Relaxed structures from a DFT study of Mg substituting for Si at the (113) twin boundary in C54 TiSi2

They can include metastable forms and reference structures, such as a clean host or a free molecule. Learned potentials proposed many of the starting structures, and made any amorphous part.

A periodic cell (1 Mg, 95 Si and 48 Ti atoms), relaxed in r2SCAN with the first 20 atoms held:
144
Lattice="9.5151 0 0 3.6002 7.5218 0 0 0 28.5201" pbc="T T T"
Si 4.846 6.03 0.62
Si 9.604 6.03 0.62
Si 2.332 2.714 0.798
Si 7.089 2.714 0.798
Si 7.17 7.119 0.988
Si 11.927 7.119 0.988
Ti 4.736 3.611 1.325
Ti 9.494 3.611 1.325
Ti 1.089 0.76 1.959
Ti 5.847 0.76 1.959
Si 5.851 3.106 26.731
Si 10.609 3.106 26.731
Si 4.641 5.986 26.879
Si 9.398 5.986 26.879
Ti 3.598 1.864 27.319
Ti 8.355 1.864 27.319
Si 1.187 0.91 28.019
Si 5.945 0.91 28.019
Ti 2.397 4.916 28.019
Ti 7.155 4.916 28.019
Si 2.35 4.867 2.131
Si 7.108 4.866 2.131
Si 3.525 1.891 2.759
Si 8.282 1.893 2.761
Si 4.795 5.923 3.014
Si 9.553 5.921 3.014
Si 5.931 3.07 3.505
Si 10.689 3.071 3.504
Ti 7.144 7.05 3.666
Ti 11.901 7.05 3.666
Ti 3.537 4.157 4.298
Ti 8.294 4.156 4.301
Si 1.132 0.716 4.49
Si 5.89 0.713 4.491
Si 5.936 5.314 5.12
Si 10.693 5.313 5.12
Si 3.581 1.808 5.262
Si 8.341 1.808 5.267
Si 3.606 6.424 5.832
Si 8.363 6.422 5.836
Ti 5.943 2.948 6.043
Ti 10.701 2.948 6.042
Ti 2.359 0.048 6.622
Ti 7.118 0.045 6.623
Si 3.543 4.11 6.837
Si 8.307 4.106 6.844
Si 4.715 1.191 7.411
Si 9.475 1.197 7.423
Si 5.991 5.214 7.611
Si 10.748 5.207 7.616
Si 2.415 2.309 8.165
Si 7.173 2.303 8.165
Ti 3.584 6.364 8.37
Ti 8.346 6.36 8.382
Ti 4.774 3.439 8.967
Ti 9.529 3.444 8.987
Si 2.34 0.003 9.164
Si 10.7 7.514 9.165
Si 2.375 4.61 9.789
Si 7.133 4.604 9.788
Si 4.799 1.076 9.928
Si 9.566 1.073 9.945
Si 4.815 5.728 10.471
Si 9.58 5.716 10.518
Ti 2.368 2.255 10.701
Ti 7.136 2.261 10.694
Ti 7.175 6.814 11.305
Ti 11.92 6.823 11.311
Si 4.747 3.424 11.521
Si 9.509 3.454 11.557
Si 5.978 0.468 12.079
Si 1.224 0.456 12.195
Si 2.522 4.429 12.421
Si 7.291 4.412 12.439
Si 3.72 1.511 12.605
Si 8.493 1.516 12.623
Ti 4.814 5.565 12.945
Ti 9.545 5.679 13.069
Ti 10.717 2.692 13.708
Ti 5.959 2.612 13.757
Si 7.14 6.624 13.755
Si 12.05 6.58 13.77
Si 3.612 1.534 14.883
Si 8.205 1.492 14.892
Mg 1.21 0.133 15.059
Si 10.758 4.81 15.099
Si 6.011 4.857 15.054
Si 5.944 0.434 15.266
Ti 8.351 3.927 15.595
Ti 3.621 3.977 15.551
Ti 7.36 6.746 16.252
Ti 11.881 6.766 16.276
Si 10.723 2.626 16.361
Si 5.992 2.686 16.4
Si 4.812 5.693 17.018
Si 9.589 5.605 17.075
Si 3.528 1.579 17.281
Si 8.35 1.596 17.278
Si 2.404 4.439 17.762
Si 7.172 4.458 17.787
Ti 5.963 0.473 17.942
Ti 1.205 0.484 17.999
Ti 4.808 3.37 18.566
Ti 9.577 3.361 18.581
Si 7.226 6.799 18.779
Si 11.973 6.798 18.792
Si 2.419 2.214 19.404
Si 7.173 2.204 19.388
Si 4.771 5.719 19.532
Si 9.53 5.703 19.561
Si 4.749 1.099 20.114
Si 9.502 1.098 20.129
Ti 2.416 4.568 20.323
Ti 7.17 4.567 20.326
Ti 5.994 7.475 20.903
Ti 10.751 7.472 20.915
Si 4.811 3.409 21.116
Si 9.572 3.41 21.126
Si 3.644 6.324 21.697
Si 8.396 6.323 21.7
Si 2.368 2.311 21.896
Si 7.128 2.31 21.891
Si 5.945 5.208 22.447
Si 10.707 5.21 22.45
Ti 4.777 1.155 22.659
Ti 9.532 1.154 22.666
Ti 3.593 4.07 23.264
Ti 8.349 4.07 23.267
Si 6.027 7.517 23.448
Si 10.783 7.517 23.451
Si 5.995 2.904 24.071
Si 10.752 2.905 24.075
Si 3.568 6.436 24.211
Si 8.326 6.437 24.212
Si 3.547 1.8 24.785
Si 8.303 1.802 24.787
Ti 5.999 5.252 24.98
Ti 10.757 5.251 24.982
Ti 1.196 0.699 25.588
Ti 5.953 0.7 25.589
Si 3.614 4.06 25.832
Si 8.371 4.061 25.834
Si 7.152 7.058 26.377
Si 11.91 7.057 26.377

A periodic cell (1 Mg, 95 Si and 48 Ti atoms), relaxed in r2SCAN with the first 20 atoms held:
144
Lattice="9.5151 0 0 3.6002 7.5218 0 0 0 28.5201" pbc="T T T"
Si 4.846 6.03 0.62
Si 9.604 6.03 0.62
Si 2.332 2.714 0.798
Si 7.089 2.714 0.798
Si 7.17 7.119 0.988
Si 11.927 7.119 0.988
Ti 4.736 3.611 1.325
Ti 9.494 3.611 1.325
Ti 1.089 0.76 1.959
Ti 5.847 0.76 1.959
Si 5.851 3.106 26.731
Si 10.609 3.106 26.731
Si 4.641 5.986 26.879
Si 9.398 5.986 26.879
Ti 3.598 1.864 27.319
Ti 8.355 1.864 27.319
Si 1.187 0.91 28.019
Si 5.945 0.91 28.019
Ti 2.397 4.916 28.019
Ti 7.155 4.916 28.019
Si 2.351 4.867 2.129
Si 7.109 4.869 2.125
Si 3.525 1.895 2.758
Si 8.284 1.893 2.755
Si 4.793 5.927 3.007
Si 9.554 5.926 3.008
Si 5.937 3.07 3.496
Si 10.693 3.07 3.505
Ti 7.147 7.055 3.657
Ti 11.904 7.054 3.663
Ti 3.54 4.159 4.293
Ti 8.298 4.159 4.286
Si 1.142 0.715 4.49
Si 5.892 0.72 4.485
Si 5.944 5.314 5.092
Si 10.697 5.311 5.106
Si 3.59 1.81 5.259
Si 8.35 1.814 5.256
Si 3.613 6.424 5.827
Si 8.367 6.426 5.816
Ti 10.714 2.949 6.05
Ti 5.95 2.954 6.029
Ti 2.366 0.057 6.625
Ti 7.125 0.05 6.607
Si 3.54 4.108 6.826
Si 8.316 4.112 6.817
Si 4.728 1.201 7.405
Si 9.482 1.196 7.411
Si 5.974 5.22 7.555
Si 10.757 5.221 7.587
Si 7.191 2.303 8.128
Si 2.426 2.297 8.205
Ti 8.357 6.375 8.347
Ti 3.616 6.367 8.373
Ti 4.777 3.451 8.932
Ti 9.546 3.455 8.953
Si 7.111 0.005 9.139
Si 5.979 7.498 9.182
Si 7.121 4.603 9.643
Si 2.411 4.578 9.726
Si 4.783 1.083 9.945
Si 9.637 1.089 9.922
Si 9.583 5.741 10.45
Si 4.813 5.702 10.529
Ti 7.192 2.23 10.659
Ti 2.472 2.25 10.802
Ti 7.195 6.77 11.305
Ti 11.929 6.894 11.29
Si 4.97 3.388 11.4
Si 9.571 3.413 11.502
Si 7.346 4.331 12.012
Si 1.264 0.458 12.145
Si 5.883 0.566 12.083
Si 2.236 4.601 12.173
Si 8.521 1.54 12.633
Ti 9.537 5.702 12.983
Ti 4.765 5.584 13.078
Si 3.627 3.159 13.249
Ti 10.643 2.705 13.751
Ti 6.135 2.793 13.777
Si 7.234 5.644 13.847
Si 11.922 6.726 13.752
Mg 3.585 0.755 13.884
Si 8.302 1.513 14.904
Si 10.781 4.855 15.062
Si 1.262 0.459 15.345
Si 5.887 0.494 15.355
Si 5.857 4.735 15.375
Ti 3.594 3.756 15.703
Ti 8.364 3.929 15.655
Ti 12.004 6.775 16.233
Ti 7.24 6.685 16.265
Si 1.278 2.656 16.406
Si 6.013 2.601 16.481
Si 9.598 5.63 17.048
Si 4.695 5.64 17.145
Si 3.538 1.577 17.153
Si 8.32 1.586 17.316
Si 2.377 4.458 17.818
Si 7.17 4.455 17.827
Ti 5.969 0.449 17.987
Ti 1.194 0.461 17.983
Ti 4.792 3.344 18.607
Ti 9.567 3.351 18.589
Si 7.201 6.81 18.785
Si 11.973 6.794 18.787
Si 2.462 2.185 19.361
Si 7.167 2.194 19.422
Si 4.778 5.684 19.601
Si 9.524 5.697 19.563
Si 4.736 1.088 20.133
Si 9.513 1.091 20.138
Ti 2.41 4.553 20.346
Ti 7.167 4.557 20.348
Ti 5.992 7.465 20.925
Ti 10.748 7.462 20.917
Si 4.81 3.393 21.146
Si 9.572 3.399 21.134
Si 3.628 6.317 21.715
Si 8.395 6.316 21.708
Si 2.365 2.303 21.888
Si 7.126 2.296 21.911
Si 5.942 5.203 22.462
Si 10.7 5.202 22.46
Ti 4.776 1.144 22.675
Ti 9.535 1.146 22.673
Ti 3.586 4.064 23.276
Ti 8.347 4.063 23.274
Si 6.026 7.513 23.46
Si 10.785 7.509 23.458
Si 5.99 2.901 24.082
Si 10.754 2.899 24.074
Si 3.57 6.429 24.223
Si 8.326 6.429 24.22
Si 3.543 1.798 24.791
Si 8.303 1.798 24.791
Ti 6 5.247 24.988
Ti 10.758 5.246 24.987
Ti 1.193 0.697 25.592
Ti 5.951 0.697 25.592
Si 3.614 4.058 25.838
Si 8.373 4.057 25.837
Si 7.151 7.056 26.382
Si 11.908 7.056 26.383

A periodic cell (96 Si and 48 Ti atoms), relaxed in r2SCAN with the first 20 atoms held:
144
Lattice="9.5151 0 0 3.6002 7.5218 0 0 0 28.5201" pbc="T T T"
Si 4.846 6.03 0.62
Si 9.604 6.03 0.62
Si 2.332 2.714 0.798
Si 7.089 2.714 0.798
Si 7.17 7.119 0.988
Si 11.927 7.119 0.988
Ti 4.736 3.611 1.325
Ti 9.494 3.611 1.325
Ti 1.089 0.76 1.959
Ti 5.847 0.76 1.959
Si 5.851 3.106 26.731
Si 10.609 3.106 26.731
Si 4.641 5.986 26.879
Si 9.398 5.986 26.879
Ti 3.598 1.864 27.319
Ti 8.355 1.864 27.319
Si 1.187 0.91 28.019
Si 5.945 0.91 28.019
Ti 2.397 4.916 28.019
Ti 7.155 4.916 28.019
Si 2.347 4.865 2.133
Si 7.106 4.866 2.13
Si 3.522 1.891 2.761
Si 8.28 1.89 2.76
Si 4.789 5.922 3.012
Si 9.551 5.921 3.013
Si 5.932 3.066 3.501
Si 10.688 3.064 3.512
Ti 7.141 7.049 3.663
Ti 11.899 7.047 3.67
Ti 3.535 4.154 4.301
Ti 8.291 4.153 4.296
Si 1.131 0.708 4.497
Si 5.884 0.713 4.491
Si 5.933 5.311 5.111
Si 10.688 5.303 5.117
Si 3.578 1.8 5.266
Si 8.34 1.804 5.268
Si 3.603 6.414 5.843
Si 8.356 6.42 5.828
Ti 5.935 2.946 6.037
Ti 10.699 2.937 6.061
Ti 2.354 0.047 6.639
Ti 7.11 0.039 6.62
Si 3.528 4.097 6.841
Si 8.299 4.105 6.83
Si 4.713 1.192 7.416
Si 9.468 1.181 7.434
Si 5.974 5.208 7.589
Si 10.742 5.202 7.605
Si 7.172 2.297 8.14
Si 2.413 2.285 8.217
Ti 3.587 6.345 8.392
Ti 8.336 6.362 8.364
Ti 4.768 3.439 8.955
Ti 9.522 3.435 8.967
Si 10.692 7.513 9.15
Si 5.945 7.491 9.204
Si 7.11 4.608 9.726
Si 2.378 4.552 9.77
Si 4.734 1.081 9.953
Si 9.602 1.07 9.953
Si 4.803 5.686 10.537
Si 9.565 5.706 10.459
Ti 7.15 2.24 10.658
Ti 2.41 2.211 10.816
Ti 11.929 6.832 11.291
Ti 7.164 6.794 11.353
Si 4.855 3.37 11.461
Si 9.515 3.425 11.513
Si 6.015 0.449 11.945
Si 7.282 4.315 12.183
Si 1.269 0.433 12.302
Si 2.315 4.519 12.274
Si 8.481 1.509 12.597
Ti 9.499 5.657 12.988
Ti 4.702 5.514 13.062
Si 3.539 2.665 13.273
Ti 10.587 2.729 13.746
Si 11.919 6.654 13.739
Si 4.537 0.521 13.84
Ti 6.059 2.666 13.778
Si 7.078 5.994 13.783
Si 8.359 1.544 14.883
Si 1.227 0.433 15.147
Si 10.754 4.878 15.069
Si 5.869 4.753 15.245
Si 6.14 0.473 15.509
Ti 3.576 3.813 15.618
Ti 8.34 3.987 15.588
Ti 7.289 6.765 16.192
Ti 12.03 6.794 16.215
Si 1.299 2.656 16.356
Si 5.962 2.652 16.46
Si 9.589 5.645 17.05
Si 3.545 1.642 17.144
Si 4.742 5.634 17.086
Si 8.331 1.611 17.299
Si 2.403 4.472 17.782
Si 7.182 4.474 17.79
Ti 1.214 0.475 17.912
Ti 5.976 0.482 18.006
Ti 4.81 3.376 18.605
Ti 9.588 3.37 18.564
Si 7.215 6.843 18.741
Si 11.988 6.811 18.766
Si 2.473 2.198 19.338
Si 7.189 2.226 19.407
Si 4.783 5.717 19.565
Si 9.531 5.717 19.552
Si 4.742 1.114 20.131
Si 9.533 1.105 20.102
Ti 2.417 4.571 20.319
Ti 7.171 4.586 20.322
Ti 6.006 7.481 20.902
Ti 10.763 7.48 20.901
Si 4.818 3.417 21.138
Si 9.575 3.414 21.112
Si 3.642 6.33 21.696
Si 8.403 6.332 21.696
Si 2.369 2.319 21.875
Si 7.133 2.313 21.897
Si 10.709 5.214 22.443
Si 5.954 5.217 22.45
Ti 4.779 1.159 22.666
Ti 9.538 1.159 22.652
Ti 3.594 4.075 23.268
Ti 8.357 4.073 23.263
Si 2.428 0.004 23.446
Si 10.789 7.521 23.445
Si 5.998 2.91 24.074
Si 10.76 2.905 24.064
Si 3.572 6.44 24.21
Si 8.328 6.439 24.21
Si 3.548 1.804 24.787
Si 8.31 1.802 24.783
Ti 6 5.256 24.98
Ti 10.758 5.254 24.977
Ti 1.198 0.701 25.588
Ti 5.957 0.701 25.587
Si 3.614 4.062 25.833
Si 8.372 4.061 25.831
Si 7.153 7.058 26.376
Si 11.911 7.058 26.376

A periodic cell (1 Mg, 95 Si and 48 Ti atoms), relaxed in r2SCAN with the first 20 atoms held:
144
Lattice="9.5151 0 0 3.6002 7.5218 0 0 0 28.5201" pbc="T T T"
Si 4.846 6.03 0.62
Si 9.604 6.03 0.62
Si 2.332 2.714 0.798
Si 7.089 2.714 0.798
Si 7.17 7.119 0.988
Si 11.927 7.119 0.988
Ti 4.736 3.611 1.325
Ti 9.494 3.611 1.325
Ti 1.089 0.76 1.959
Ti 5.847 0.76 1.959
Si 5.851 3.106 26.731
Si 10.609 3.106 26.731
Si 4.641 5.986 26.879
Si 9.398 5.986 26.879
Ti 3.598 1.864 27.319
Ti 8.355 1.864 27.319
Si 1.187 0.91 28.019
Si 5.945 0.91 28.019
Ti 2.397 4.916 28.019
Ti 7.155 4.916 28.019
Si 2.342 4.869 2.131
Si 7.1 4.869 2.13
Si 3.521 1.897 2.761
Si 8.279 1.898 2.761
Si 4.783 5.926 3.014
Si 9.542 5.927 3.014
Si 5.919 3.078 3.507
Si 10.678 3.077 3.509
Ti 7.129 7.057 3.665
Ti 11.887 7.057 3.666
Ti 3.522 4.166 4.304
Ti 8.278 4.167 4.302
Si 1.114 0.724 4.494
Si 5.87 0.725 4.491
Si 5.916 5.329 5.124
Si 10.674 5.326 5.123
Si 3.556 1.818 5.266
Si 8.314 1.82 5.264
Si 3.581 6.437 5.84
Si 8.337 6.439 5.837
Ti 5.914 2.963 6.042
Ti 10.674 2.962 6.047
Ti 2.331 0.064 6.633
Ti 7.088 0.064 6.625
Si 3.514 4.125 6.847
Si 8.271 4.126 6.84
Si 4.682 1.216 7.42
Si 9.441 1.212 7.419
Si 5.955 5.226 7.616
Si 10.713 5.23 7.614
Si 2.378 2.326 8.178
Si 7.134 2.327 8.165
Ti 3.546 6.383 8.382
Ti 8.303 6.385 8.379
Ti 4.733 3.468 8.991
Ti 9.486 3.473 8.977
Si 2.296 0.018 9.184
Si 7.051 0.021 9.165
Si 2.328 4.633 9.795
Si 7.082 4.639 9.793
Si 4.745 1.103 9.935
Si 9.503 1.107 9.921
Si 4.771 5.731 10.513
Si 9.528 5.741 10.507
Ti 2.316 2.281 10.72
Ti 7.076 2.292 10.694
Ti 7.126 6.838 11.324
Ti 11.881 6.855 11.3
Si 9.458 3.482 11.531
Si 4.712 3.467 11.566
Si 1.158 0.467 12.114
Si 5.918 0.494 12.073
Si 2.442 4.477 12.412
Si 7.218 4.434 12.465
Si 3.69 1.555 12.635
Si 8.42 1.562 12.603
Ti 9.457 5.705 13.046
Ti 4.698 5.668 13.056
Ti 10.693 2.632 13.613
Ti 5.956 2.606 13.748
Si 11.833 6.669 13.735
Si 7.065 6.637 13.77
Si 1.146 0.218 14.88
Si 3.375 1.484 14.911
Si 8.389 1.549 14.892
Si 5.973 4.822 15.042
Si 10.796 4.794 14.997
Si 5.976 0.398 15.274
Ti 8.317 4.003 15.493
Ti 3.648 3.924 15.568
Ti 7.326 6.724 16.249
Ti 12.075 6.757 16.208
Mg 1.221 2.541 16.333
Si 6.032 2.645 16.376
Si 9.657 5.547 17.028
Si 4.848 5.588 17.044
Si 3.645 1.534 17.316
Si 8.392 1.582 17.308
Si 7.22 4.428 17.775
Si 2.459 4.45 17.803
Ti 6.025 0.437 17.928
Ti 1.258 0.357 18.015
Ti 4.861 3.335 18.575
Ti 9.582 3.365 18.649
Si 7.271 6.763 18.779
Si 12.02 6.769 18.772
Si 2.416 2.212 19.335
Si 7.218 2.175 19.399
Si 4.81 5.679 19.554
Si 9.583 5.703 19.554
Si 4.796 1.068 20.11
Si 9.54 1.075 20.13
Ti 2.453 4.548 20.343
Ti 7.22 4.541 20.322
Ti 6.03 7.455 20.898
Ti 10.795 7.453 20.918
Si 4.846 3.381 21.12
Si 9.607 3.393 21.151
Si 3.68 6.305 21.705
Si 8.434 6.307 21.7
Si 2.405 2.288 21.878
Si 7.156 2.289 21.902
Si 5.975 5.192 22.444
Si 10.734 5.202 22.458
Ti 4.802 1.137 22.658
Ti 9.559 1.136 22.671
Ti 3.617 4.056 23.262
Ti 8.371 4.059 23.274
Si 6.047 7.504 23.446
Si 10.804 7.506 23.458
Si 6.014 2.894 24.074
Si 10.779 2.896 24.069
Si 3.585 6.421 24.216
Si 8.343 6.428 24.213
Si 3.564 1.791 24.782
Si 8.321 1.794 24.787
Ti 6.011 5.244 24.983
Ti 10.769 5.243 24.988
Ti 1.21 0.693 25.587
Ti 5.968 0.694 25.59
Si 3.623 4.054 25.832
Si 8.379 4.056 25.836
Si 7.159 7.056 26.376
Si 11.917 7.055 26.379

A periodic cell (1 Mg, 95 Si and 48 Ti atoms), relaxed in r2SCAN with the first 20 atoms held:
144
Lattice="9.5151 0 0 3.6002 7.5218 0 0 0 28.5201" pbc="T T T"
Si 4.846 6.03 0.62
Si 9.604 6.03 0.62
Si 2.332 2.714 0.798
Si 7.089 2.714 0.798
Si 7.17 7.119 0.988
Si 11.927 7.119 0.988
Ti 4.736 3.611 1.325
Ti 9.494 3.611 1.325
Ti 1.089 0.76 1.959
Ti 5.847 0.76 1.959
Si 5.851 3.106 26.731
Si 10.609 3.106 26.731
Si 4.641 5.986 26.879
Si 9.398 5.986 26.879
Ti 3.598 1.864 27.319
Ti 8.355 1.864 27.319
Si 1.187 0.91 28.019
Si 5.945 0.91 28.019
Ti 2.397 4.916 28.019
Ti 7.155 4.916 28.019
Si 2.348 4.868 2.128
Si 7.105 4.867 2.131
Si 3.525 1.891 2.758
Si 8.282 1.893 2.757
Si 4.794 5.923 3.012
Si 9.55 5.924 3.012
Si 5.929 3.071 3.505
Si 10.686 3.073 3.499
Ti 7.139 7.05 3.668
Ti 11.898 7.053 3.661
Ti 3.533 4.159 4.295
Ti 8.291 4.161 4.301
Si 1.127 0.718 4.487
Si 5.885 0.715 4.49
Si 5.93 5.315 5.123
Si 10.69 5.322 5.118
Si 3.575 1.812 5.262
Si 8.329 1.814 5.259
Si 3.599 6.427 5.826
Si 8.359 6.425 5.841
Ti 5.936 2.949 6.044
Ti 10.693 2.957 6.028
Ti 2.352 0.046 6.617
Ti 7.109 0.053 6.62
Si 3.541 4.115 6.83
Si 8.293 4.112 6.843
Si 4.71 1.189 7.417
Si 9.465 1.2 7.397
Si 5.992 5.21 7.621
Si 10.744 5.217 7.615
Si 2.394 2.314 8.131
Si 7.159 2.311 8.17
Ti 3.585 6.373 8.365
Ti 8.341 6.361 8.394
Ti 4.76 3.451 8.98
Ti 9.507 3.46 8.985
Si 7.082 0.002 9.162
Si 5.931 7.512 9.162
Si 2.365 4.622 9.757
Si 7.115 4.629 9.812
Si 4.787 1.085 9.938
Si 9.53 1.095 9.904
Si 4.742 5.717 10.546
Ti 2.367 2.234 10.617
Si 9.599 5.708 10.551
Ti 7.132 2.275 10.708
Ti 7.148 6.847 11.335
Ti 11.91 6.869 11.296
Si 4.859 3.46 11.531
Si 9.543 3.448 11.591
Si 1.177 0.492 12.001
Si 5.933 0.498 12.11
Mg 2.53 4.316 12.495
Si 7.282 4.434 12.48
Si 8.447 1.527 12.637
Si 3.62 1.633 12.634
Ti 9.482 5.698 13.107
Ti 4.829 5.782 13.102
Ti 10.64 2.459 13.849
Ti 5.911 2.653 13.782
Si 11.882 6.62 13.751
Si 7.199 6.654 13.778
Si 3.515 1.482 14.902
Si 8.293 1.469 14.907
Si 10.844 4.739 15.019
Si 6.051 4.819 15.093
Si 5.955 0.402 15.246
Si 1.177 0.38 15.385
Ti 8.4 3.885 15.621
Ti 3.651 3.874 15.679
Ti 12.011 6.741 16.236
Ti 7.281 6.754 16.243
Si 6.032 2.643 16.419
Si 10.778 2.644 16.459
Si 9.616 5.602 17.034
Si 4.838 5.635 17.053
Si 3.571 1.587 17.302
Si 8.33 1.582 17.301
Si 7.198 4.438 17.793
Si 2.423 4.452 17.806
Ti 5.983 0.451 17.943
Ti 1.228 0.459 17.99
Ti 4.828 3.354 18.587
Ti 9.581 3.352 18.601
Si 7.236 6.792 18.781
Si 11.996 6.797 18.781
Si 2.437 2.2 19.419
Si 7.188 2.19 19.407
Si 9.543 5.703 19.547
Si 4.787 5.702 19.555
Si 4.766 1.084 20.12
Si 9.515 1.091 20.135
Ti 2.426 4.563 20.339
Ti 7.183 4.559 20.331
Ti 6.009 7.464 20.914
Ti 10.765 7.462 20.914
Si 4.824 3.4 21.129
Si 9.581 3.404 21.137
Si 3.654 6.318 21.705
Si 8.412 6.315 21.7
Si 2.381 2.298 21.904
Si 7.137 2.3 21.901
Si 5.957 5.203 22.452
Si 10.715 5.205 22.457
Ti 4.787 1.144 22.665
Ti 9.544 1.147 22.671
Ti 3.601 4.065 23.27
Ti 8.357 4.065 23.271
Si 6.036 7.51 23.454
Si 10.792 7.513 23.454
Si 6.001 2.9 24.076
Si 10.758 2.902 24.079
Si 3.576 6.43 24.217
Si 8.333 6.431 24.215
Si 3.553 1.797 24.787
Si 8.309 1.798 24.788
Ti 6.004 5.247 24.985
Ti 10.762 5.248 24.986
Ti 1.201 0.697 25.59
Ti 5.958 0.697 25.59
Si 3.617 4.058 25.836
Si 8.374 4.058 25.835
Si 7.155 7.057 26.378
Si 11.912 7.057 26.38

A periodic cell (1 Mg, 95 Si and 48 Ti atoms), relaxed in r2SCAN with the first 20 atoms held:
144
Lattice="9.5151 0 0 3.6002 7.5218 0 0 0 28.5201" pbc="T T T"
Si 4.846 6.03 0.62
Si 9.604 6.03 0.62
Si 2.332 2.714 0.798
Si 7.089 2.714 0.798
Si 7.17 7.119 0.988
Si 11.927 7.119 0.988
Ti 4.736 3.611 1.325
Ti 9.494 3.611 1.325
Ti 1.089 0.76 1.959
Ti 5.847 0.76 1.959
Si 5.851 3.106 26.731
Si 10.609 3.106 26.731
Si 4.641 5.986 26.879
Si 9.398 5.986 26.879
Ti 3.598 1.864 27.319
Ti 8.355 1.864 27.319
Si 1.187 0.91 28.019
Si 5.945 0.91 28.019
Ti 2.397 4.916 28.019
Ti 7.155 4.916 28.019
Si 2.348 4.866 2.131
Si 7.105 4.867 2.129
Si 3.524 1.891 2.759
Si 8.282 1.891 2.757
Si 4.792 5.922 3.012
Si 9.55 5.922 3.011
Si 5.929 3.069 3.502
Si 10.688 3.068 3.504
Ti 7.139 7.05 3.664
Ti 11.897 7.05 3.665
Ti 3.534 4.154 4.298
Ti 8.292 4.156 4.294
Si 1.128 0.712 4.49
Si 5.884 0.714 4.487
Si 5.932 5.313 5.118
Si 10.689 5.311 5.115
Si 3.576 1.805 5.263
Si 8.334 1.809 5.26
Si 3.603 6.418 5.83
Si 8.358 6.421 5.829
Ti 5.935 2.946 6.037
Ti 10.696 2.946 6.042
Ti 2.355 0.043 6.621
Ti 7.11 0.045 6.609
Si 3.538 4.102 6.839
Si 8.297 4.106 6.831
Si 4.708 1.19 7.415
Si 9.47 1.19 7.407
Si 5.983 5.207 7.611
Si 10.741 5.208 7.604
Si 7.169 2.304 8.149
Si 2.408 2.297 8.17
Ti 3.575 6.36 8.374
Ti 8.335 6.356 8.372
Ti 4.772 3.427 8.968
Ti 9.521 3.447 8.966
Si 10.68 7.52 9.143
Si 5.937 7.51 9.168
Si 2.37 4.588 9.778
Si 7.127 4.603 9.787
Si 4.797 1.06 9.943
Si 9.551 1.095 9.919
Si 4.816 5.699 10.477
Si 9.573 5.724 10.498
Ti 2.367 2.245 10.718
Ti 7.123 2.259 10.679
Ti 11.929 6.831 11.21
Ti 7.159 6.808 11.324
Si 4.742 3.42 11.533
Si 9.519 3.453 11.534
Si 1.155 0.422 12.135
Si 6.045 0.444 12.161
Si 7.304 4.399 12.446
Si 2.497 4.478 12.398
Si 3.748 1.509 12.615
Si 8.467 1.582 12.604
Ti 4.876 5.577 12.98
Ti 9.526 5.617 13.047
Ti 10.742 2.642 13.747
Ti 5.956 2.636 13.755
Si 7.214 6.598 13.767
Mg 12.056 6.739 13.793
Si 3.5 1.494 14.876
Si 8.285 1.565 14.909
Si 6.022 4.827 15.084
Si 10.784 4.844 15.113
Si 6.027 0.331 15.195
Si 1.137 0.37 15.235
Ti 3.623 3.919 15.616
Ti 8.382 3.939 15.604
Ti 7.272 6.769 16.234
Si 5.995 2.644 16.38
Si 10.758 2.665 16.404
Ti 11.998 6.8 16.355
Si 4.824 5.647 17.035
Si 9.584 5.626 17.071
Si 3.561 1.599 17.275
Si 8.326 1.629 17.317
Si 7.182 4.447 17.791
Si 2.42 4.455 17.799
Ti 1.206 0.477 17.946
Ti 5.98 0.47 17.941
Ti 4.824 3.359 18.576
Ti 9.585 3.369 18.603
Si 7.225 6.803 18.769
Si 11.981 6.806 18.823
Si 2.435 2.199 19.402
Si 7.178 2.205 19.413
Si 4.789 5.704 19.546
Si 9.539 5.715 19.562
Si 4.759 1.091 20.115
Si 9.518 1.101 20.131
Ti 2.422 4.563 20.339
Ti 7.18 4.57 20.331
Ti 6.006 7.468 20.909
Ti 10.76 7.474 20.929
Si 4.821 3.405 21.123
Si 9.576 3.409 21.137
Si 3.652 6.322 21.703
Si 8.405 6.323 21.705
Si 2.377 2.305 21.897
Si 7.136 2.31 21.903
Si 5.954 5.207 22.452
Si 10.711 5.211 22.457
Ti 4.784 1.152 22.663
Ti 9.541 1.151 22.669
Ti 3.598 4.068 23.267
Ti 8.354 4.071 23.273
Si 6.032 7.515 23.451
Si 10.79 7.517 23.46
Si 5.998 2.904 24.078
Si 10.757 2.904 24.078
Si 3.575 6.433 24.215
Si 8.332 6.436 24.216
Si 3.551 1.8 24.785
Si 8.308 1.801 24.789
Ti 6.003 5.251 24.984
Ti 10.761 5.25 24.986
Ti 1.2 0.699 25.59
Ti 5.956 0.7 25.591
Si 3.616 4.059 25.834
Si 8.373 4.06 25.837
Si 7.154 7.058 26.378
Si 11.911 7.058 26.38
